Compound	Space group	Case	Method	Remark	Result
S diffusion along the Σ5 (310)[001] symmetric tilt grain boundary in fcc Au	-	-	RPBE	the same calculation in r2SCAN missed its lab check	diffusion activation energy along [001], including any defect formation 0.39 eV
interstitial C near the interface of nitrided SiO2 on the polar faces of 4H-SiC	-	5.6 Å into the amorphous SiO2 from interface 2, the C face, (000-1), of 4H-SiC against nitrided SiO2, bonded to 2 O + 1 Si at charge +2, bonded to 1 O + 2 Si at charge -2	hybrid DFT (HSE06)	one site in one model; includes a wider rearrangement of the stack; its rebonding leaves an atom further out short of a bond; involves a charge that breaks a bond of the interface's own; the defect moves or rebonds away from this site; not converged with the cell's size; this method missed its lab check	U_eff (q = 0) 1.99 eV; U_eff (q = -1) 0.20 eV
amorphous In-Ga-Zn oxide (In:Ga:Zn = 2:1:3)	-	Zn atom (bonded to 4 O; 3.61 Å from the defect) at interstitial H (charge -1; as a hydroxyl; nearest metals Zn at 2.6 Å, Zn at 2.6 Å, In at 2.6 Å, In at 2.8 Å and In at 2.8 Å)	DFT (r2SCAN)	not checked against measurements; a learned potential made the glass; it may ionize in a larger cell; metals trap two of the electrons, and in HSE06 such forms are almost never as stable as charge +1; includes a lasting rearrangement of the glass; without the cell's charged background, about 0.2 eV higher per unit of positive charge; with the core hole its sign may differ	initial-state Zn 1s core-level binding energy shift relative to the Zn average in the defect-free film -0.08 eV; initial-state Zn 1s core-level shift (CLS) from the same atom's binding energy in the pristine structure 0.20 eV
rutile TiO2–ZrO2 with (100) superlattice ordering	-	7 and 1 cation planes in turn, stress-free, space group P2, the ideal rutile cell's axes	DFT (PBEsol)	not checked against measurements; the rutile cell can't hold a distortion that may lower it; functionals disagree on whether it's polar; undoped rutile TiO2 comes out much too soft	average polar shift of Ti in the a direction 0.000 Å; mean Ti polar displacement ⟨u_b⟩ 0.000 Å; avg. Ti polar shift ∥ c 0.096 Å
non-crystalline In-Ga oxide of metal composition In:Ga = 1:5	-	Ga atom (bonded to 4 O; to 5 O without the defect; 3.80 Å from the defect) at an O vacancy holding one H (charge +1; as H on metal; the missing O was bonded to 1 In and 2 Ga; nearest metals Ga at 1.7 Å, In at 2.2 Å, Ga at 2.8 Å, Ga at 3.0 Å and Ga at 3.3 Å)	DFT (r2SCAN)	such values missed their lab check; a learned potential made the glass; includes a lasting rearrangement of the glass	C_Q (e²qQ/h) of ⁷¹Ga 20.1 MHz; asymmetry η_Q of the quadrupole coupling tensor 0.23
ordered Hf0.5Zr0.5O2	Pc	F_O–H_i center, on the O site with 1 Hf + 2 Zr neighbours at a mean 2.11 Å, net spin 1 μB at charge +1 and 0 μB at charge 0, in a metastable form at charge +1	DFT (r2SCAN)	one charge is never the lowest (negative U); from an extrapolated curve; such values missed their lab check	relaxation energy in charge state +1, from the equilibrium geometry of charge state 0 1.39 eV; Huang–Rhys factor S for relaxation in charge state +1 from the geometry of charge state 0 40
dehydrated amorphous SiO2 with strained, exposed Si sites and 1.4 free OH/nm²	-	C atom (bonded to 3 H and C; 1.8 Å above the adsorbate-free surface's top heavy atom) of intact adsorbed Hf(MeCp)2Me(OMe), coverage 0.69 per nm²	PBEsol ΔSCF on r²SCAN+rVV10 geometries	not checked against measurements; one small patch, and a learned potential made the glass; the surface is metastable, as it has a lower form	core-level C 1s binding-energy shift (relative to C bonded to 3 H and C in gaseous Hf(MeCp)2Me(OMe), 1.50 Å from its heavy neighbour) -0.13 eV
H_i defect in amorphous In-Hf-Zn oxide, cation ratio In:Hf:Zn = 3:1:2	-	145-atom sample no. 4	HSE06 (relaxed in HSE06) + transition-state theory with r²SCAN prefactors	a learned potential made the glass; the activation energy is too high, to judge by measurements on In-Ga-Zn oxides	effective activation energy of defect diffusion, charge state +1, 100 to 400 °C 1.17 eV; log D_0 (base 10, D_0 in cm²/s) from the Arrhenius relation D = D_0 exp(-E_a/kT), q = +1, 100 to 400 °C -2.4
the gas-phase dissociative ionization e⁻ + GeCl2(PMe3) → GeCl2⁺ + PMe3 + 2 e⁻	-	-	CCSD(T)//ωB97X-D3(BJ)	not checked against measurements	thermochemical reaction threshold ΔE(0 K) 11.26 eV
non-crystalline In–Ga–Zn oxide with [In]:[Ga]:[Zn] = 3:1:1	-	In atom (bonded to 6 O at 2.07 to 2.33 Å), defect-free, quenched sample 5	DFT (r2SCAN)	such values missed their lab check, which had only other elements; a learned potential made the glass	¹¹⁵In quadrupolar coupling constant C_Q -265 MHz; asymmetry η_Q of the quadrupole coupling tensor 0.48
Mn-doped Σ11(113)[1-10] symmetric tilt grain boundary in bcc Mo	-	substituting for Mo, 1.01 solute atoms per nm²	LDA + Landauer transport	the same calculation in r2SCAN missed its lab check on pure metals' clean boundaries; what a magnetic solute adds depends strongly on the functional; the functionals differ on the solute's moment; may not be converged; its magnetic state is unsure	ΔRA relative to the clean boundary 0.021 fΩ m²; resistance-area product 0.823 fΩ m²; average electron reflection coefficient 51.2 %; ballistic Landauer conductance per unit area 0.6224 ×10¹⁵ S/m²
ScAl	Pm-3m	indium diffusion via vacancies, on Al's site, paired with a vacancy of Al	PBEsol on r²SCAN geometries	the same calculation in r2SCAN missed its lab check; an upper bound	E_a for diffusion at constant c_v 2.52 eV